DFT results

| Crystal | Case | Method | Remark | Mean Mo-H bond length between added atoms and the substrate [Å] |
|---|---|---|---|---|
| H deposited randomly on bcc Mo(100) to an areal density of 8.2 atoms nm⁻² and annealed | 2-sample average, 159 Å² lateral cell | r2SCAN | the bare face reconstructs in this cell | 1.90 |